1. NiMoHf2 (#225): DFT-r2SCAN reflectance dip wavelength 400 nm, R_min at the reflectivity dip 42 %
2. Sr6Te5Se (#12): r2SCAN+rVV10 elastic constant C44 32.4 GPa, elastic constant C55 32.5 GPa, elastic constant C66 24.7 GPa, elastic constant C15 -10.8 GPa, elastic constant C25 10.8 GPa, elastic constant C35 0.0 GPa
3. C13H12Cl2N4OS (#2): r2SCAN+rVV10 N 2p electron count per atom (filled states) 3.3, mean energy of the filled nitrogen 2p states measured from the valence band edge -4.42 eV, S 3p electron count per atom (filled states) 3.9, mean energy of the filled sulfur 3p states measured from the valence band edge -3.02 eV, Cl 3p electron count per atom (filled states) 5.0, mean energy of the filled chlorine 3p states measured from the valence band edge -3.32 eV
4. Hf2AsPS2 (Imm2): DFT-r2SCAN magnitude of the S quadrupole coupling constant 3.09 MHz, highest zero-field quadrupole resonance frequency of the S nuclei 1.61 MHz
5. YNi3Ge2 (C2/m): DFT-r2SCAN (ρλ)_max (worst transport axis) 27.2 ×10⁻¹⁶ Ω m², transport spin polarization Pt 8 %
6. C7H6BFO2 (#2): r2SCAN+rVV10 elastic shear modulus 6.1 GPa, Young's modulus 15.7 GPa, Poisson's ratio 0.29, density 1.59 g/cc, K 11.7 GPa, Ranganathan–Ostoja-Starzewski anisotropy index 3.9
7. GaCa3P (#62): r2SCAN+rVV10 Re(ε) at 633 nm 0.50, ε″(633 nm) 12
8. HgBa2Br6 (#14): r2SCAN+rVV10 E_above_hull 14 meV per atom, E_coh 3.44 eV atom⁻¹, density 5.35 g/cc, formation energy per atom including spin-orbit coupling -1.866 eV atom⁻¹
9. Bi2Rh2ZrHf (#6): DFT-r2SCAN theoretical band gap 0.9 eV
10. CuRhCoV (#216): DFT-r2SCAN enthalpy of formation -0.1 eV atom⁻¹
11. CrMn3S6 (#148): DFT-r2SCAN net magnetization 1.5 Bohr magnetons per atom
12. MoO2F2 (#63): r2SCAN+rVV10 elastic constant C11 128 GPa, elastic constant C12 53.4 GPa, elastic constant C13 7.0 GPa, elastic constant C22 130 GPa, elastic constant C23 11.3 GPa, elastic constant C33 40.9 GPa